Calculated properties

## 1T-PtS₂ [P3̄m1, #164], conduction electrons
PBEsol on HSE06 bands + spin-orbit coupling results
remark: The power factor isn't converged with the carriers' mesh of wavevectors
drift mobility along the a axis at 300 K: 520 cm²/(V s)
μ_drift (∥ c, 300 K): 490 cm²/(V s)

## monoclinic MoO₂Br₂ [Cc, #9]
r²SCAN + spin-orbit coupling results
remark: The undoped crystal's own electrons and holes change the coefficient by 10 μV/K or more up to 10¹⁸ per cm³ at 900 K, and the second set's often at heavier doping and lower temperature too. Those values hang on the gap, and on giving electrons and holes the same relaxation time. r2SCAN usually makes a gap too narrow. HSE06 gives these bands a gap of 1.98 eV
intrinsic carrier concentration n_i at T = 900 K: 7.2e+16 cm^-3